PBEsol gives trigonal Ba8LaFe (P-3m1) a density of 4.41 g/cm³ and a states at Fermi level of 1.50 per eV per atom. r²SCANh gives monoclinic AgPS3 (C2/m) a theoretical band gap of 2.27 eV. r2SCAN gives U2Os2C (P4/mmm) (no spin) a shear modulus of 31.7 GPa and a Young's modulus of 90.7 GPa. r²SCAN+D4 gives BiSb (Cmc21) a theoretical excess of a free layer's least direct gap over its band gap of 0.15 eV, a depth of a free layer's highest filled level below the vacuum's of 4.21 eV, a step in the vacuum level across a free layer of 0.00 eV, a theoretical excess of a free layer's band gap over the crystal's of 0.14 eV and a net moment of a free layer of 0 μB per nm². r²SCAN+rVV10 predicts that rhombohedral ordered Sr0.75Ca0.25O (R-3m) has an energy of formation of -3.08 eV/atom. r²SCAN+rVV10 predicts that tetragonal ordered Na2.5Li0.5Bi (P-4m2) has a density of 4.38 g/cm³, an energy above competing phases of 21 meV/atom and a cohesive energy of 2.05 eV/atom. r²SCAN+U, with Eu²⁺ and U = 5 eV predicts that trigonal CaEu2Te3 (P-3m1) has a position of the lowest empty 4f level by r2SCAN+U of 9.4 eV and a position of the highest filled 4f level by r2SCAN+U of -0.9 eV. r2SCAN predicts that MgMo2S4 (P-1) has a bulk modulus of 95 GPa. r²SCAN+U gives tetragonal Cr2RuO6 (P42/mnm) a volume of 10.0 Å³/atom. PBE gives hexagonal LaPtGe (P63/mmc) a net moment of 0.00 μB/atom. r2SCAN gives orthorhombic KOsO2Cl2 (C2221) a volume of 17.1 Å³/atom. PBE gives hexagonal LaPtSn (P63/mmc) a density of 10.01 g/cm³, an energy above competing phases of 91 meV/atom, a cohesive energy of 5.29 eV/atom and a states at Fermi level of 0.63 per eV per atom.